{"compound": "FeNi5", "space_group": "P4/mmm, #123", "method": "AM05", "N(E) within ~0.2 eV of E_F [states/eV per atom]": 1.311, "degree of spin polarisation around E_F [%]": -72.60, "largest on-site spin moment [Bohr magnetons]": 2.555}
{"compound": "B2 YSb", "method": "HSE", "N(E) within ~0.2 eV of E_F [states/eV per atom]": 0.418}
{"compound": "fcc Fe", "space_group": "Fm-3m", "system": "-1% uniaxial strain along [110]", "measured": "unstrained Fe (γ (fcc), Fm-3m): ordered moment = 0.7 μB (for Fe, approximate, metastable γ-Fe at low temperature)", "method": "LDA (VWN)", "N(E) within ~0.2 eV of E_F [states/eV per atom]": 1.194, "avg. Fermi velocity v_F [10⁵ m/s]": 3.220, "degree of spin polarisation around E_F [%]": -20.01, "largest on-site spin moment [Bohr magnetons]": 2.438}
{"compound": "SnV2S5Te", "space_group": "P3m1, #156", "system": "on the lattice of SnMo2S5Te", "method": "r²SCAN+D3(BJ)", "N(E) within ~0.2 eV of E_F [states/eV per atom]": 0.112, "degree of spin polarisation around E_F [%]": 76.04, "largest on-site spin moment [Bohr magnetons]": 1.223}
{"compound": "VFe8", "space_group": "I4/mmm, #139", "system": "+0.75% biaxial strain in the (001) plane", "method": "r²SCAN", "remark": "doubtful", "N(E) within ~0.2 eV of E_F [states/eV per atom]": 0.489, "degree of spin polarisation around E_F [%]": -27.44, "largest on-site spin moment [Bohr magnetons]": 2.489}
{"compound": "Mg6Co2Ag", "space_group": "P-3m1", "method": "SCAN+rVV10", "N(E) within ~0.2 eV of E_F [states/eV per atom]": 0.358, "degree of spin polarisation around E_F [%]": -21.29, "largest on-site spin moment [Bohr magnetons]": 1.765}
{"compound": "V2MoAl", "space_group": "P4_2/mmc, #131", "method": "MS1", "N(E) within ~0.2 eV of E_F [states/eV per atom]": 1.239}
{"compound": "La2Bi", "space_group": "I4/mmm, #139", "method": "r²SCAN", "N(E) within ~0.2 eV of E_F [states/eV per atom]": 1.243}
{"compound": "V5Pd", "space_group": "C2/m", "method": "HSE", "N(E) within ~0.2 eV of E_F [states/eV per atom]": 0.560}
{"compound": "TiW2NiSi4", "space_group": "Pm, #6", "system": "+2.4% uniaxial strain along [010]", "method": "HSE", "N(E) within ~0.2 eV of E_F [states/eV per atom]": 0.495}
{"compound": "VWZn", "space_group": "P3m1", "system": "-1% biaxial strain in the (11-20) plane", "method": "r²SCAN", "N(E) within ~0.2 eV of E_F [states/eV per atom]": 0.678, "avg. Fermi velocity v_F [10⁵ m/s]": 3.161, "ΔE vs. the undeformed cell [meV atom⁻¹]": 3.489, "mean in-plane stress (negative in compression) [GPa]": -4.152}
{"compound": "MgCrO3", "space_group": "Cmcm", "method": "r²SCAN", "N(E) within ~0.2 eV of E_F [states/eV per atom]": 0.710, "degree of spin polarisation around E_F [%]": 100, "largest on-site spin moment [Bohr magnetons]": 2.025}